r2SCAN meta-GGA gives a neutral C<sub>i</sub> center in BaEuSi<sub>4</sub> (space group No. 164) (periodic cell with 24 atoms) an average DOS within approximately ±0.4 eV of the Fermi level of 0.597 states/eV per atom, a spin polarisation of the electronic states near the Fermi level of 39.76 %, a total spin magnetic moment of the cell of 27.31 Bohr magnetons and a maximum site-projected spin moment of 6.732 Bohr magnetons.